Calculations on the reaction Si-CH3 + HBr → Si-Br + CH4 of one molecule with one Si-CH3 bond in hydrogenated amorphous silicon carbide (a-SiC:H, 42 at.% H, Si40C44H60 cell) (one representative 1.89 Å Si–C bond, attacked Si bonded to 4 C, leaving C bonded to 3 H and 1 Si at 111°, 111° and 112° to the bond, product state) with r2SCAN+rVV10 (remark: the glass is a bond-switching model) yield a distance from the attacked Si to the molecule's Br of 2.28 Å.